Calculated properties

Formula, Space group, Case, Functional, Theoretical energy band gap [eV]
AgMnTiTe₄, No. 74, -, HSE06, 0.0
Ti₇In, No. 65, at a pressure of 3 GPa, GAM, 0.0
KU₂Se₆, No. 71, -, PBEsol+SOC, 0.0
BaSm₂Se₃, No. 164, -, GGA-PBEsol, 0.0
CdHg5SSe5, P3m1, -, CAM-B3LYP, 2.4
MnIr₂Al₃, No. 123, -, vdW-DF-cx, 0.0
Fe5GaIn2, P4/mmm, at 10 GPa, GGA-PBEsol, 0.0
1T-VTe₂, -, "+1% strain along [0001], no Poisson relaxation", TM, 0.0
SnGeO₄, No. 65, -, GW (G0W0 from PBE), 2.6
Hf₃S₄SeTe, No. 156, "(0001) biaxial strain, ε = +1.6%", N12, 0.0
InGa₂Sb₃N₆, No. 38, using the InGa₂Al₃N₆ cell parameters, r²SCAN, 0.0
Rb2Pt3S4, Fmmm, -3% biaxial strain in the (001) plane, GW (G0W0 from PBE), 2.2
HfIrIn₅, No. 123, -, GGA-PBEsol, 0.0
BaPO₃, No. 225, -, HSE06, 2.0
YInN₂, No. 12, -, HSE06@PBE, 2.1
W₂Ir₆SiGe₃, No. 107, -, GGA-PBEsol, 0.0